* La on Zr's site in a stack of amorphous ZrO2 between TiN(001) electrodes with 5.2 more O per nm², 2.7 Å from the electrode's outer plane at interface 1, at a site bonded to 1 N + 6 O, 8.6×10¹³ per cm²: HSE (remark: one site in one model; a hybrid's energy for a metal is a doubtful reference; not checked against measurements) formation energy at the electrode Fermi level, referenced to dhcp La and hcp Zr 0.10 eV
* Y_Al in the Ru(0001)/a-Al2O3/Ru(0001) stack, 2.4 Å from the electrode's outer plane at interface 1, at a site bonded to 3 O + 2 Ru, 10.5×10¹³ per cm²: GGA-PBEsol (remark: one site in one model; not checked against measurements) formation energy at the electrode's Fermi level (against hcp Y and fcc Al) -0.36 eV
* TiN(001)/m-HfO2(010)/TiN(001) stack with 3.7 excess O nm⁻² and an interstitial H, 4.5 Å from the electrode's outer plane at interface 1, in the monoclinic HfO2, 9.4×10¹³ per cm²: r²SCAN (remark: one site in one model; only one void was searched; not checked against measurements) defect formation energy at the electrode Fermi level, referenced to H2 molecules 0.56 eV